DFT results

r2SCAN run on Pb4SeTe3 (space group Pmmm, no. 47), neutral interstitial oxygen atom (O_i), 32-atom supercell finished: largest shift of a host atom = 0.630 Å
HSE06 run on scheelite-type zirconium orthogermanate, rhodium-for-zirconium substitution (RhZr), 1/8 substitution (remark: doubtful: the cell isn't fully relaxed) finished: substitution energy = 11.35 eV